Simulation summary

compound  system  method  remark  energy relative to the mean O site, charge state +1 [eV]
interstitial H in amorphous In-W oxide (In:W = 14:1)  mean over O sites bonded to 2 In  r2SCAN  a learned potential made the glass; not checked against measurements  0.19
hydrogen interstitial (H_i) in a-In-Sn-Zn-O with In:Sn:Zn = 4:1:1  mean over O sites bonded to 4 In  r2SCAN  a learned potential made the glass; not checked against measurements  0.10